First-principles data

Crystal, Symmetry, System, Theory, Remark, Result
Fe10SnPb intermetallic, "C2/m, #12", -, r²SCAN, -, DOS near EF (about ±0.4 eV) 0.627 states/eV per atom; spin polarization near EF -44.38 %; largest on-site spin moment 2.769 μ_B
Fe4Co2Pt5Ni5 intermetallic, "Amm2, #38", "substitutional palladium impurity at the platinum site (Pd_Pt) (next to 2 Co, 4 Fe, 2 Ni and 4 Pt), 1/10 substitution", r²SCAN, -, substitution energy 0.30 eV
NiCu5 intermetallic, "C2/m, #12", "(100)-oriented surface, 11.3 Å thick film", MEAM (force field), -, surface formation energy 1.44 J m⁻²
RuRh8, -, "(100) film, about 8 Å thick ({110} on the underlying cubic axes), with Ni for the outermost Rh", r²SCAN, -, magnetization M 0.45 μB per atom
Zr3CoNi2Al3 intermetallic, "P-62m, #189", "(10-10)-oriented surface, 17.6 Å thick film", HSE06, -, DOS near EF (about ±0.2 eV) 0.523 states/eV per atom
cubic double perovskite barium zinc tungstate, -, "neutral zinc-on-barium antisite defect (Zn_Ba), 30 atoms/cell", r²SCAN, -, average displacement of first-nearest-neighbor atoms away from the defect site -0.012 Å; max. displacement of host atoms 0.654 Å
HfNb3In2, P1, -, PBEsol, doubtful: it relaxed to a cell whose proportions differ from the given one's by over 8%, mean atomic volume 19.2 Å³/atom
cupric oxide, "P42/mmc, #131", "substitutional palladium impurity at the copper site (Pd_Cu), dopant: Pd, 12.5%", r²SCAN, -, DOS near EF (about ±0.4 eV) 0.546 states/eV per atom
Ba2Au2Sn intermetallic, "Immm, #71", "(010)-oriented surface, 6.4 Å thick film", r2SCAN+SOC, -, electron affinity χ 2.75 eV
Be2SeTe, I-42d, "(110) surface, 5.7 Å film", r²SCAN, -, electron affinity χ 4.05 eV
FrNa2P, Pmmn, -, HSE12s, -, calculated energy gap 0.58 eV
zirconium tungsten titanium carbide Zr2WTi2C5, "R-3m, #166", "substitutional phosphorus impurity at the carbon site (P_C) (next to 6 Ti), 1/20 substitution", PBEsol, -, substitution energy 0.22 eV
V3B4, Immm, "(010) surface, 6.0 Å film", MACE-MPA-0 (machine-learned potential), -, surface formation energy 3.89 J m⁻²
Nb3W4 intermetallic, "R3, #146", "neutral tungsten-on-niobium antisite defect (W_Nb), 35 atoms/cell", r²SCAN, -, average displacement of first-nearest-neighbor atoms away from the defect site -0.012 Å; max. displacement of host atoms 0.022 Å
BaO6Cl2, Fdd2, "Se substituting for Cl, 1 in 8", r2SCAN+D3(BJ), -, net spin magnetisation per cell 1 μ_B; largest on-site spin moment 0.223 μ_B
BST50, "Imm2, #44", -, PBEsol, -, average nearest-neighbor distance around Sr (CN = 12) 2.789 Å
calcium rhodium cobalt phosphide CaRhCoP2, "I-4m2, #119", "(100)-oriented surface, 7.8 Å thick film", optPBE-vdW, -, calculated energy gap 0.00 eV
hafnium zinc indium carbide Hf4ZnInC2, "P-6m2, #187", "neutral zinc-on-hafnium antisite defect (Zn_Hf) (site 1 of 2), relative to the pure elements, supercell of 32 atoms", BEEF-vdW, doubtful: it includes the strain energy of another functional's geometry, defect formation enthalpy ΔHf 3.19 eV
Bi3NbO7, C2221, "neutral O vacancy (site 3 of 5), 44-atom cell, from the pure elements", vdW-DF2, doubtful: it includes the strain energy of another functional's geometry, defect formation enthalpy ΔHf 3.97 eV
CaY4Rh5 intermetallic, "P4/mmm, #123", "(101)-oriented surface, 10.0 Å thick film", r²SCAN, -, work function 3.20 eV
Mg2Au4AgAl intermetallic, "R-3m, #166", -, PBEsol, -, bulk modulus K 116 GPa
Sn2OFBr, Cmme, "(110) surface, 5.1 Å film", HSE06, -, calculated energy gap 3.43 eV
copper molybdenum selenide Cu2MoSe4, -, "substitutional vanadium impurity at the molybdenum site in a sheet, 1/4 substitution", PBEsol, doubtful, net spin magnetisation per cell 0.497 μ_B; largest on-site spin moment 0.032 μ_B
KRbSe2O8F2, "P1, #1", -, HSE06, doubtful: it includes the strain energy of another functional's geometry, mixing energy relative to RbSeO4F and KSeO4F in the P-1 structure 0.905 meV atom⁻¹
Zr2CoGa intermetallic, "P21/m, #11", "substitutional molybdenum impurity at the zirconium site (Mo_Zr) (16-fold site), 1/16 substitution", HSE06, doubtful: it includes the strain energy of another functional's geometry, substitution energy 1.38 eV
HfTiSe3Te, P21/m, "In substituting for Ti, 1 in 4", HSE06+D3(BJ), "doubtful: the average over energy may be far from the value at the Fermi level itself, and can even change the other way", DOS near EF (about ±0.4 eV) 0.222 states/eV per atom
Co4Ni3Pt2Cu intermetallic, "Cm, #8", -, r²SCAN, -, mean atomic volume 11.9 Å³/atom
Co3PdNi3, I4mm, -, MACE-MPA-0 (machine-learned potential), -, ΔEf 0.03 eV atom⁻¹
CaLaYAg intermetallic, "P4mm, #99", "(110)-oriented surface, 7.7 Å thick film", r2SCAN+D3(BJ)-ATM, -, calculated energy gap 0.00 eV
scheelite-type zirconium germanate, -, "substitutional silver impurity at the germanium site (Ag_Ge), 1/4 substitution", DD-r2SCANH, -, calculated widest DOS gap near the Fermi level EF 3.219 eV; calculated gap between the highest occupied and lowest unoccupied levels 2.547 eV; net spin magnetisation per cell 1 μ_B; largest on-site spin moment 0.313 μ_B
nickel selenide, "R-3m, #166", "sheet, 1 monolayer", optB86b-vdW, doubtful: it includes the strain energy of another functional's geometry, ΔEf -0.16 eV atom⁻¹
niobium tungsten vanadium sulfide Nb2WVS8, "Pmm2, #25", "neutral missing niobium atom (Va_Nb) (site 2 of 2), relative to the pure elements, supercell of 24 atoms", HSE06+D3(BJ), doubtful: it includes the strain energy of another functional's geometry, defect formation enthalpy ΔHf 5.17 eV